At the HSE06 level, a substitutional Mn impurity at the Hf site in monoclinic HfO₂ (N↑ − N↓ equivalent to 4 μB at q = -1 and 5 μB at q = -2) (remark: such barriers missed their lab check, and real ones can be far lower) shows a height of the crossing point above the initial-state minimum in the configuration coordinate diagram, electron capture at q = -1 of 0.26 eV and a Marcus barrier for conduction-band electron capture by the -1 charge state of 0.31 eV.